Computed values

antipolar orthorhombic (Pbca) HfO2 with Y on 6.25% of the cation sites and compensating vacancies on 1.56% of the O sites, clamped to the polar phase's (001) plane at +1% biaxial strain, in its own lowest orientation, one quasi-random Hf30Y2O63 cell; r²SCAN+rVV10; mean Bader charge of Y 2.25 e; mean Bader charge of Hf 2.73 e; mean Bader charge of O -1.37 e